DFT results

| Formula | System | Method | Remark | Result |
|---|---|---|---|---|
| W(110) (clean surface) | ordered monolayer of the thiol C11H24S (R-SH → RS* + ½ H2, R = undecyl) | optB88-vdW on rev-vdW-DF2 geometries | not checked against measurements; a small difference, which magnifies errors | ΔE_rxn per additional molecule for a coverage change from 3.54 to 4.04 nm⁻² (exothermic if negative) -2.5 eV; ΔE_rxn per additional molecule for a coverage change from 4.04 to 4.72 nm⁻² (exothermic if negative) -3.7 eV |
| clean monoclinic HfO2(001) | ordered monolayer of the thiol C11H24OS (R-SH → RS* + H*, R = 11-hydroxyundecyl, H* on a surface anion) | rev-vdW-DF2 | not checked against measurements; a small difference, which magnifies errors; at one density or more, includes a rearrangement of the surface | ΔE_rxn per additional molecule for a coverage change from 2.53 to 3.79 nm⁻² (exothermic if negative) -2.6 eV |
| bare Cu(111) | ordered monolayer of the phosphonic acid C6H7O3P (R-PO(OH)2 → RPO3H* + ½ H2, R = phenyl) | r2SCAN+rVV10 on rev-vdW-DF2 geometries | not checked against measurements; a small difference, which magnifies errors | ΔE_rxn per additional molecule for a coverage change from 3.64 to 4.55 nm⁻² (exothermic if negative) -2.1 eV; ΔE_rxn per additional molecule for a coverage change from 4.55 to 5.21 nm⁻² (exothermic if negative) 1.4 eV |
| amorphous Al2O3 surface with an OH density of 7.2 nm⁻² | inhibitor layer of butanoic acid (bound by nPrCOOH + OH* → C4H7O2* + H2O), in-plane cell area 1.11 nm² | HSE06-D3(BJ)//r2SCAN+rVV10 | r2SCAN+rVV10 missed its lab check on layers' densities and losses; one patch of a glass that a learned potential made; the slab has a lower form | reaction energy per molecule for raising the grafting density from 0 to 0.9 nm⁻² -0.83 eV; reaction energy per molecule for raising the grafting density from 0.9 to 1.8 nm⁻² -0.91 eV; reaction energy per molecule for raising the grafting density from 1.8 to 2.7 nm⁻² -0.64 eV; reaction energy per molecule for raising the grafting density from 2.7 to 3.6 nm⁻² -0.40 eV; reaction energy per molecule for raising the grafting density from 3.6 to 4.5 nm⁻² -0.14 eV; reaction energy per molecule for raising the grafting density from 4.5 to 5.4 nm⁻² 0.62 eV |
| bare (110) face of molybdenum | inhibitor layer of hexanethiol (bound by HexSH → C6H13* + S* + ½ H2), in-plane cell area 1.54 nm² | rev-vdW-DF2//r2SCAN+rVV10 | r2SCAN+rVV10 missed its lab check on layers' densities and losses; the first product reacted further; this form may be reached only by further steps | reaction energy per molecule for raising the grafting density from 0 to 0.7 nm⁻² -4.51 eV; reaction energy per molecule for raising the grafting density from 0.7 to 1.3 nm⁻² -4.56 eV; reaction energy per molecule for raising the grafting density from 1.3 to 2 nm⁻² -3.98 eV; reaction energy per molecule for raising the grafting density from 2 to 2.6 nm⁻² -3.73 eV; reaction energy per molecule for raising the grafting density from 2.6 to 3.3 nm⁻² -2.77 eV |
| model SiOCH: methylated a-SiO2, 2.8 Si-CH3 nm⁻², 1.4 OH nm⁻² | inhibitor layer of CF3COOH (bound by CF3COOH + OH* → C2O2F3* + H2O), in-plane cell area 1.45 nm² | r2SCAN+rVV10 | this method missed its lab check on layers' densities and losses; another form might fill its gaps; one patch of a glass that a learned potential made; the slab may have a lower form; this layer may not form | reaction energy per molecule for raising the grafting density from 0 to 0.7 nm⁻² -0.03 eV; reaction energy per molecule for raising the grafting density from 0.7 to 1.4 nm⁻² 0.85 eV |
| bare Ru(0001) | ordered monolayer of the sulfonic acid C4H10O3S (R-SO3H → RSO3* + ½ H2, R = butyl) | BEEF-vdW on rev-vdW-DF2 geometries | not checked against measurements; a small difference, which magnifies errors | ΔE_rxn per additional molecule for a coverage change from 3.17 to 3.97 nm⁻² (exothermic if negative) -1.7 eV; ΔE_rxn per additional molecule for a coverage change from 3.97 to 4.54 nm⁻² (exothermic if negative) -1.2 eV |
| bare TiN(100) | inhibitor layer of hexanethiol (bound by HexSH → C6H13S* + ½ H2), 1.78 nm² cell | optB88-vdW//r2SCAN+rVV10 | r2SCAN+rVV10 missed its lab check on layers' densities and losses | reaction energy per molecule for raising the grafting density from 3.9 to 4.5 nm⁻² -1.44 eV; reaction energy per molecule for raising the grafting density from 4.5 to 5 nm⁻² -1.91 eV; reaction energy per molecule for raising the grafting density from 5 to 5.6 nm⁻² -1.83 eV |